First-principles data

CH3CH(CH2)OH(a) → CH3C(CH2)OH(a) + H(a) on the Pt(111) facet was studied in RPBE//rev-vdW-DF2 (remark: not checked against measurements), where its reaction energy with each species adsorbed separately equals -0.17 eV.
The reaction TaCl5 → TaCl4* + Cl* (dissociative adsorption) on adsorbate-free Ta(110) (1.23 nm² slab cell) was studied in RPBE//r²SCAN+rVV10 (remark: not checked against measurements; other bonds change too), where its overall reaction energy, from the separated reactants to the product equals -3.28 eV.
Within rev-vdW-DF2//r²SCAN+rVV10, the reaction O-H* + O-SiH3* → (O)2SiH2* + H2 (later ligand exchange; following O-H* + SiH3(NiPr2) → O-SiH3* + HNiPr2; the grafted Si is bonded to one O of the surface) on Si(100)-(2×1), with one OH and one H on each dimer, and every OH on the same side of the row (1.18 nm² cell) (remark: not checked against measurements; may be largely strain) is found to have a reaction energy ΔE with the products at infinite separation of -0.60 eV, a reaction energy to the adsorbed products, before desorption of -0.65 eV and a gaseous product desorption energy of 0.05 eV.
The reaction Y-O + NH3 → Y-NH2 + H-O of one molecule with one Y-O bond in amorphous phase of Y2Si2O7 (one 2.26 Å site chosen for low transition-state and product energies, attacked Y having 8 O nearest neighbours, leaving O having 1 Si and 2 Y, at angles of 98° and 141° to the bond) was studied in PBE0-D3(BJ) on r²SCAN+rVV10 geometries (remark: the same calculation in r2SCAN+rVV10 missed its lab check on reaction energies; a learned potential made the glass; other bonds change too; the search is unsure in glasses with a metal; the attacked bond doesn't fully break), where its overall reaction energy from the free gas molecule and guest-free glass to the product (negative if downhill) equals -0.70 eV.
the reaction TiCp2* → Ti(Cp)* + (Cp)* on Si-terminated TiSi(210) (axes b < c < a) was studied in RPBE//rev-vdW-DF2 (remark: this method puts whole depositions too far uphill; the surface itself rearranges), where its reaction energy with each species adsorbed separately equals -0.49 eV.
the reaction HfF4* + Si* → HfF3* + SiF* on Si-terminated HfSi(210) (axes b < c < a) was studied in RPBE//rev-vdW-DF2 (remark: this method puts whole depositions too far uphill), where its reaction energy with each species adsorbed separately equals 0.91 eV.
Within r²SCAN+rVV10//rev-vdW-DF2, the reaction Rh(C2H4)2(acac)* + O* → Rh(C2H4)2* + CH3C(O)2CHC(CH3)O* on Rh(100) (acac: acetylacetonate) (remark: this method puts whole depositions too far uphill) is found to have a reaction energy with each species adsorbed separately of -0.17 eV.
Within RPBE//r²SCAN+rVV10, the reaction Cl* + H* → HCl(g) (recombinative desorption) at two top atoms that face each other across a trough (Ge-Cl and Sn-H) on hydrogen-passivated germanium (110) surface outside the reaction site (1.36 nm² slab cell) (remark: not checked against measurements) is found to have a reaction energy with products at infinite separation of 1.24 eV.
Within RPBE//rev-vdW-DF2, the reaction H2* → 2 H* on Ir(211) precovered with 1.8 CH2CHCH2 per nm² (1.09 nm² cell) (remark: not checked against measurements; it may split as it lands) is found to have a reaction energy with each species adsorbed separately of -1.21 eV.
1-dimethylamino-2-propoxide (dmap*) + CH3CH2OH* → 1-dimethylamino-2-propanol (Hdmap*) + CH3CH2O* on Ni(111) (Hdmap: 1-dimethylamino-2-propanol, dmap: 1-dimethylamino-2-propoxide) was studied in optB88-vdW//rev-vdW-DF2 (remark: not checked against measurements), where its reaction energy with each species adsorbed separately equals 0.21 eV.
AlH3(N(CH3)3)* → AlH3* + N(CH3)3* on Al/Ru-terminated RuAl(110) was studied in optB88-vdW//rev-vdW-DF2 (remark: this method puts whole depositions too far uphill), where its reaction energy with each species adsorbed separately equals 0.15 eV.
Within rev-vdW-DF2, SiH3SiH* → SiH3* + SiH* on the Ni/Si-terminated NiSi(010) surface (b < a < c) (remark: not checked against measurements; a pose with a barely broken bond is lower) is found to have a reaction energy with each species adsorbed separately of -0.07 eV.
the reaction MoHCp2Cl* → MoCp2Cl* + H* on Mo(110) was studied in rev-vdW-DF2 (remark: this method puts whole depositions too far uphill; an adsorbate's ring lies on the surface, and has nearly left its metal), where its reaction energy with each species adsorbed separately equals -0.03 eV.
The reaction La-O + NH3 → La-NH2 + H-O of one molecule with one La-O bond in amorphous phase of La2Hf2O7 (mean of representative bonds, n = 3) was studied in PBE0-D3(BJ) on r²SCAN+rVV10 geometries (remark: the same calculation in r2SCAN+rVV10 missed its lab check on reaction energies; a learned potential made the glass; the search is unsure in glasses with a metal; at some sites the attacked bond doesn't fully break; at some sites it includes a lasting rearrangement of the glass; at some sites the energy may include a settling of the glass), where its overall reaction energy from the free gas molecule and guest-free glass to the product (negative if downhill) equals 1.02 eV.
The reaction B-C + CH3OH → B-OCH3 + H-C of one molecule with one B-C bond in Si28B24N54C8H10 model of amorphous SiBCN with 8 at.% hydrogen (reaction at B having 2 B–N and 1 B–C bonds, cleaving a representative 1.6 Å bond to C that is 4-fold coordinated by B at 108°, 118° and 119° to the cleaved bond) was studied in PBE0-D3(BJ) on r²SCAN+rVV10 geometries (remark: the same calculation in r2SCAN+rVV10 missed its lab check on reaction energies; the glass is a bond-switching model; this glass's gap and easiest reactions may be those of defects), where its overall reaction energy from the free gas molecule and guest-free glass to the product (negative if downhill) equals 0.58 eV.
Within r²SCAN+rVV10//rev-vdW-DF2, dissociation of adsorbed Al(C2H5)3I into adsorbed Al(C2H5)2I and C2H5 on the (101) surface of θ-CuAl2, Al/Cu-terminated (remark: this method puts whole depositions too far uphill; a bond is so stretched that an adsorbate may be little more than its pieces) is found to have a reaction energy with each species adsorbed separately of -1.05 eV.
The ligand transfer F* + AlCl(CH3)2 → CH3* + AlFCl(CH3), which hands CH3 to a top Al atom (originally bonded to 3 O and 3 F; already with 1 CH3 in place of as many F) on surface-fluorinated α-Al2O3(0001), 15.3 F nm⁻² (lateral cell area of 1.37 nm²) was studied in ωB97M-V//r²SCAN+rVV10 (remark: not checked against measurements; a surface atom is also pulled from its site; other bonds change too; the product has a lower form), where its reaction energy from the separated reactants to the separated products equals 1.76 eV and its E_des of the gaseous product equals 1.39 eV.
Within r²SCAN+rVV10, the reaction Y-O + H2 → Y-H + H-O of one molecule with one Y-O bond in amorphous phase of Y2O3 (attack on the Y of an YO6 unit at one 2.29 Å bond chosen for a low saddle point, leaving O shared by 3 Y at 104° and 151° to that bond) (remark: this method missed its lab check on reaction energies; a learned potential made the glass; other bonds change too; the search is unsure in glasses with a metal; the attacked bond doesn't fully break) is found to have an overall reaction energy from the free gas molecule and guest-free glass to the product (negative if downhill) of -0.04 eV.
bond cleavage in adsorbed SiF3CH3 yielding SiF2CH3* + F* on the Mo/Si termination of tetragonal MoSi2(110) was studied in RPBE//rev-vdW-DF2 (remark: not checked against measurements), where its reaction energy with each species adsorbed separately equals 0.07 eV.
Within RPBE//rev-vdW-DF2, dissociation of adsorbed CH3CH(CH3)NH2 into CH3CH(CH2)NH2* and H* on Al-terminated NiAl(100) (remark: not checked against measurements) is found to have a reaction energy with each species adsorbed separately of -0.58 eV.
AlI2* + CuCl* → AlClI2* + Cu* on Al/Cu-terminated η2-CuAl(001) (b < c < a setting) was studied in RPBE//rev-vdW-DF2 (remark: this method puts whole depositions too far uphill), where its reaction energy with each species adsorbed separately equals 0.09 eV.
The reaction Si-N + H2 → Si-H + H-N of one molecule with one Si-N bond in hydrogenated amorphous silicon carbonitride (SiCN:H) with 21% H (modelled as Si46N32C26H28) (mean over 3 typical bonds) was studied in rev-vdW-DF2 on r²SCAN+rVV10 geometries (remark: the same calculation in r2SCAN+rVV10 missed its lab check on reaction energies; the glass is a bond-switching model; this glass's gap and easiest reactions may be those of defects; many such bonds gave no path; at some sites the attacked bond doesn't fully break), where its overall reaction energy from the free gas molecule and guest-free glass to the product (negative if downhill) equals 1.47 eV.
the reaction Mo((CH3)3CN)2(N(CH3)2)2* + H* → Mo((CH3)3CN)2(N(CH3)2)* + HN(CH3)2* on Si-terminated Mo5Si3(110) was studied in rev-vdW-DF2 (remark: this method puts whole depositions too far uphill), where its reaction energy with each species adsorbed separately equals -0.62 eV.
the reaction Hf(NH3)CpCl2* → HfCpCl2* + NH3* on Hf/N-terminated HfN(100) was studied in RPBE//rev-vdW-DF2 (remark: this method puts whole depositions too far uphill), where its reaction energy with each species adsorbed separately equals -0.87 eV.
Within optB88-vdW//rev-vdW-DF2, the reaction ZrCp2Cl2* → ZrCp2Cl* + Cl* on Al-terminated D023-ZrAl3(110) (remark: this method puts whole depositions too far uphill) is found to have a reaction energy with each species adsorbed separately of -0.50 eV.
the reaction Zr(CH3)* + H* → Zr* + CH4* on Si-terminated ZrSi2(021) (axes c < a < b) was studied in RPBE//rev-vdW-DF2 (remark: this method puts whole depositions too far uphill), where its reaction energy with each species adsorbed separately equals 0.18 eV.
The reaction Zn-O + H2 → Zn-H + H-O of one molecule with one Zn-O bond in amorphous InGaZnO4 (at one 2.05 Å bond picked as typical, with the attacked Zn bonded to 5 O, and the leaving O to 2 In and 2 Zn at angles of 94°, 101° and 118° to the bond) was studied in PBE0-D3(BJ) on r²SCAN+rVV10 geometries (remark: the same calculation in r2SCAN+rVV10 missed its lab check on reaction energies; a learned potential made the glass; other bonds change too; the search is unsure in glasses with a metal; reducing the cations instead may be far more favourable), where its overall reaction energy from the free gas molecule and guest-free glass to the product (negative if downhill) equals 1.23 eV.
the reaction SiH3CH3* → CH3* + SiH3* on Si-terminated Mo3Si(110) precovered with 7.4 CH3 per nm² (simulation cell of 1.35 nm² in the surface plane) was studied in RPBE//rev-vdW-DF2 (remark: not checked against measurements; the layer rearranges into a higher form than its reference, and a lower one may exist; the layer rearranges into a lower form than its reference; the layer has a lower arrangement that the search missed), where its reaction energy with each species adsorbed separately equals 0.72 eV.
Within r²SCAN+rVV10, the reaction Ti-O + H2 → Ti-H + H-O of one molecule with one Ti-O bond in amorphous phase of SrTiO3 (attack on Ti in one TiO5 unit, breaking a representative 1.99 Å bond to O with 2 Ti and 2 Sr neighbors at 86°, 97° and 101° to that bond) (remark: this method missed its lab check on reaction energies; a learned potential made the glass; other bonds change too; the search is unsure in glasses with a metal; reducing the cations instead may be far more favourable) is found to have an overall reaction energy from the free gas molecule and guest-free glass to the product (negative if downhill) of 1.21 eV.
Within RPBE//rev-vdW-DF2, the decomposition of surface-bound CH3CH2I to surface-bound CH3CHI and H on Ru(0001) with 11.8 coadsorbed F atoms per nm² (simulation cell of 1.02 nm² in the surface plane) (remark: not checked against measurements) is found to have a reaction energy with each species adsorbed separately of 2.20 eV.
Within ωB97M-V//r²SCAN+rVV10, the ligand transfer F* + SiCl4 → Cl* + SiFCl3, which hands Cl to a top Ga atom (originally bonded to 5 F; already with 2 Cl in place of as many F) on GaF3(01-12) at its fivefold site (2.01 nm² cell) (remark: not checked against measurements; other bonds change too) is found to have a reaction energy from the separated reactants to the adsorbed products, before desorption of -1.07 eV.
Within optB88-vdW//rev-vdW-DF2, the reaction SiFI* → SiI* + F* on Co/Si-terminated CoSi2(110) (remark: not checked against measurements) is found to have a reaction energy with each species adsorbed separately of -0.03 eV.